HISS gives Ni2Pt5 (space group I4/mmm, #139) (remark: doubtful: the run may have ended in a false, metastable or unconverged electronic or spin state) an electronic DOS in a window of about ±0.2 eV centered on the Fermi energy of 0.463 states/eV per atom, a near-E_F spin polarization of -47.19 % and a largest single-site spin moment (m_max) of 1.077 Bohr magnetons.
rev-vdW-DF2 gives ScCuTe2 (space group P-4m2, #115) a harmonic average of the effective mass of holes over crystal directions of 0.555 m_0, an isotropic shear modulus μ (Hill approximation) of 12.18 GPa, an isotropic Young's modulus in the Voigt–Reuss–Hill (VRH) scheme of 30.23 GPa and a polycrystalline Poisson's ratio ν (Hill average) of 0.241.
r²SCAN+D3(BJ) gives C10H6As4O4 (space group Fmmm, #69) an E_form of -0.12 eV per atom.
GW (G0W0@HSE06) gives lithium hexafluorotitanate (space group P42/mnm, #136) (under an applied pressure of 6 GPa) a calculated bandgap energy of 9.60 eV.
DFT-r2SCAN predicts that Ga4AlP5 (space group R3m) (+1.6% biaxial strain in the (0001) plane) has a cell volume per atom of 20.8 Å³/atom.
MACE-MPA-0+D3(BJ) (machine-learned potential) gives C6H12N4O8Si (space group P-1, #2) (remark: doubtful: it relaxed to a cell whose proportions differ from the given one's by over 8%; without LO-TO splitting) a highest-frequency Γ mode without LO–TO splitting of 3087 cm^-1.
PET-OMat-S (machine-learned potential) predicts that Al2InScN4 (space group P3m1, #156) has a second-order elastic constant C44 of 66.87 GPa, a polycrystalline Poisson's ratio ν (Hill average) of 0.289, a longitudinal sound speed in the polycrystalline material of 7.618 km/s, a speed of sound (shear waves, polycrystal) of 4.149 km/s and a Debye temperature Θ_D from the average sound velocity of 587.0 K.
DFT-r2SCAN gives Cd2Sn3S3Se2 (space group R-3m) a crystallographic density D_x of 5.782 g/cm3, an average nearest-neighbor distance of 2.844 Å, a unit-cell edge length a of 4.095 Å, a lattice parameter c of 49.54 Å and a mean Sn-site bond distance (CN = 6) of 2.930 Å.
SCAN gives KCsTeSe (space group P3m1, #156) (ε_[11-20] = +1.2%, uniaxial) an electron effective mass m* of 0.37 m_0.
MS1 predicts that LaB4C4 (space group P-6m2, #187) (under biaxial strain of -1.2% in the (0001) plane) has a cell volume per atom of 12.7 Å³/atom.
DFT-HSE06 predicts that AlCuF6 (space group P3, #143) (remark: doubtful) has a net magnetic moment μ of 0.08 μB/atom.
DFT-PBEsol gives GaAu4Ba2Ge3 (space group P-4m2, #115) a cell volume per atom of 22.0 Å³/atom.
DFT-HSE06 predicts that RuMo5 (space group C2/m, #12) has an electronic DOS in a window of about ±0.2 eV centered on the Fermi energy of 0.575 states/eV per atom.
DFT-HSE06 gives InSc2S (space group R-3m, #166) a compression modulus of 82 GPa.
r²SCAN+D3(BJ) gives GeIBr2 (space group C2/m, #12) a harmonic average of the effective mass of holes over crystal directions of 2.169 m_0.
DFT-HSE06 gives AlCsS2 (space group C2/c, #15) a mean S-site bond distance (CN = 2) of 2.253 Å.